Computed values

| compound | symmetry | system | theory | remark | result |
|---|---|---|---|---|---|
| ordered Cu₂MgSi₀.₅Ge₀.₅Se₁.₅S₂.₅ | Cm | - | PET-OMAD-S+D3(BJ) (machine-learned potential) | - | compression modulus 79 GPa |
| Ru2RhAl3 | P-3m1 | (10-10) surface, 18.2 Å film | PBEsol | - | workfunction 4.5 eV |
| (110) orthorhombic TaLaO₄ surface | - | 3.8 Å thick film | r²SCAN | - | ionisation energy 6.2 eV |
| D024 TiPd3 | P63/mmc | Gd substituting for Ti (site 2 of 2), 1 in 12 | r²SCAN | - | spin polarization around the Fermi energy -0.45 %; total magnetic moment per cell 7 μB; maximum spin magnetic moment on a single atom 7.045 μB |
| Co2NiCuAl4 | P4mm | - | optB88-vdW | - | DOS within ~0.4 eV of EF 0.406 states/eV per atom; maximum spin magnetic moment on a single atom 0.001 μB |
| ordered AcOBr₀.₇₅Cl₀.₂₅ | I4mm | - | PBEsol | - | electron band mass 0.49 mₑ |
| La3N2S | P-3m1 | - | vdW-DF3-opt1 | - | DOS within ~0.2 eV of EF 0.234 states/eV per atom |
| SnAl₅CaBa₄ | P6̄m2 | Pb substituting for Sn (Pb_Sn), substituted fraction x = 1/4 | PBEsol | - | substitution energy E_sub 0.2 eV |
| TiPo | P63/mmc | (10-10) surface, 9.7 Å film | rev-vdW-DF2 | doubtful: it includes the strain energy of another functional's geometry | surface energy γ 0.7 J/m² |
| ordered CdTe₀.₃₇₅Se₀.₅S₀.₁₂₅ | Cm | - | r²SCAN | - | electron band mass 0.10 mₑ |
| AgZn | Fd3̄m | - | PBEsol | - | DOS within ~0.4 eV of EF 0.262 states/eV per atom |
| InNb₄C₂P | P6̄m2 | - | r²SCAN | - | V/N 15 Å³/atom |
| In₆Rh₇PtSc₂ | Pm | - | PBEsol | - | enthalpy of formation -0.6 eV per atom |
| (112̄0) SnSc₄C₂Se surface | P6̄m2 | 3.4 Å thick film | HSE06 | - | ionisation energy 3.7 eV |
| In₄Ti₅ | - | (110)-oriented film, thickness ≈ 7 Å | HSE06 | - | workfunction 4.4 eV |
| ScSnO2 | R-3m | (11-20) surface, 4.8 Å film | HSE06 | - | calculated band gap Eg 0.0 eV |